DFT (r2SCAN) predicts that Gd6PdGa3 (Amm2) (remark: the magnetic order is undecided) has a net magnetic moment of 4.80 μB/atom.

DFT (r2SCAN) gives Sc5NiSi4 (Cmcm) a formation energy of -0.79 eV/atom.

hybrid DFT (HSE06) gives SrCa(CO3)2 (R-3) a calculated band gap of 6.95 eV.

derived from G0W0 with the Bethe-Salpeter equation (from r²SCAN) predicts that MgPH2Br (I212121) has a calculated mismatch between the optical gap and 4.4 eV of 0.25 eV.